Simulation summary

[r2SCAN+U] Cu2AcPbF8 [I-4]: electric field gradient Vzz at Pb = -0.76 ×10²¹ V/m², lead electric field gradient (EFG) asymmetry parameter = 0.00, electric field gradient Vzz at Ac = -11.5 ×10²¹ V/m², actinium electric field gradient (EFG) asymmetry parameter = 0.00
[r²SCAN] Rh3YGe2 [P6/mmm]: electric field gradient Vzz at Y = 1.70 ×10²¹ V/m², yttrium electric field gradient (EFG) asymmetry parameter = 0.00, electric field gradient Vzz at Rh = 4.06 ×10²¹ V/m², rhodium electric field gradient (EFG) asymmetry parameter = 0.51, electric field gradient Vzz at Ge = -10.4 ×10²¹ V/m², germanium electric field gradient (EFG) asymmetry parameter = 0.00
[r²SCAN] Bi2Ti5As2 [Cmce]: electric field gradient Vzz at Bi = 22.3 ×10²¹ V/m², bismuth electric field gradient (EFG) asymmetry parameter = 0.77, Bi quadrupolar coupling constant CQ (absolute value) = 227 MHz, maximum bismuth nuclear quadrupole resonance (NQR) frequency = 36.0 MHz, electric field gradient Vzz at As = 1.70 ×10²¹ V/m², arsenic electric field gradient (EFG) asymmetry parameter = 0.43
[r²SCAN] SnMg2S [R-3m]: electric field gradient Vzz at S = 1.74 ×10²¹ V/m², sulfur electric field gradient (EFG) asymmetry parameter = 0.00, S quadrupolar coupling constant CQ (absolute value) = 2.92 MHz, maximum sulfur nuclear quadrupole resonance (NQR) frequency = 1.46 MHz
[r2SCAN+rVV10] PtS2Cl8 [P21/c]: electric field gradient Vzz at S = -25.5 ×10²¹ V/m², sulfur electric field gradient (EFG) asymmetry parameter = 0.42, S quadrupolar coupling constant CQ (absolute value) = 42.9 MHz, maximum sulfur nuclear quadrupole resonance (NQR) frequency = 22.0 MHz
[r²SCAN] Mg2NiRuAs2 [Ibam]: electric field gradient Vzz at Mg = -1.35 ×10²¹ V/m², magnesium electric field gradient (EFG) asymmetry parameter = 0.18, Mg quadrupolar coupling constant CQ (absolute value) = 6.50 MHz, maximum magnesium nuclear quadrupole resonance (NQR) frequency = 1.94 MHz, electric field gradient Vzz at Ni = 1.95 ×10²¹ V/m², nickel electric field gradient (EFG) asymmetry parameter = 0.88
[r²SCAN] LuK3Ge2O7 [P6_3/mmc]: electric field gradient Vzz at Lu = -4.47 ×10²¹ V/m², lutetium electric field gradient (EFG) asymmetry parameter = 0.00, Lu quadrupolar coupling constant CQ (absolute value) = 377 MHz, maximum lutetium nuclear quadrupole resonance (NQR) frequency = 80.8 MHz, electric field gradient Vzz at Ge = 7.24 ×10²¹ V/m², germanium electric field gradient (EFG) asymmetry parameter = 0.00
[r²SCAN] thallium dihydrogen phosphate [P2_1/c]: electric field gradient Vzz at Tl = 5.17 ×10²¹ V/m², thallium electric field gradient (EFG) asymmetry parameter = 0.43, electric field gradient Vzz at P = -2.47 ×10²¹ V/m², phosphorus electric field gradient (EFG) asymmetry parameter = 0.79
[r2SCAN+rVV10] BC20BrF14 [P-1]: electric field gradient Vzz at B = 3.50 ×10²¹ V/m², boron electric field gradient (EFG) asymmetry parameter = 0.55, B quadrupolar coupling constant CQ (absolute value) = 3.44 MHz, maximum boron nuclear quadrupole resonance (NQR) frequency = 1.80 MHz, electric field gradient Vzz at Br = 40.6 ×10²¹ V/m², bromine electric field gradient (EFG) asymmetry parameter = 0.70
[r²SCAN] CuZr3Sc3Te2 [P-62m]: electric field gradient Vzz at Sc = -3.79 ×10²¹ V/m², scandium electric field gradient (EFG) asymmetry parameter = 0.48, Sc quadrupolar coupling constant CQ (absolute value) = 20.2 MHz, maximum scandium nuclear quadrupole resonance (NQR) frequency = 4.22 MHz, electric field gradient Vzz at Zr = 4.49 ×10²¹ V/m², zirconium electric field gradient (EFG) asymmetry parameter = 0.46
[r2SCAN+rVV10] K3TaPo3Se [R3m]: electric field gradient Vzz at K = -1.80 ×10²¹ V/m², potassium electric field gradient (EFG) asymmetry parameter = 0.32, K quadrupolar coupling constant CQ (absolute value) = 2.63 MHz, maximum potassium nuclear quadrupole resonance (NQR) frequency = 1.34 MHz, electric field gradient Vzz at Ta = -4.01 ×10²¹ V/m², tantalum electric field gradient (EFG) asymmetry parameter = 0.00
[r²SCAN] AlAuMn [P4/mmm]: electric field gradient Vzz at Al = 0.24 ×10²¹ V/m², aluminum electric field gradient (EFG) asymmetry parameter = 0.00, Al quadrupolar coupling constant CQ (absolute value) = 0.868 MHz, maximum aluminum nuclear quadrupole resonance (NQR) frequency = 0.260 MHz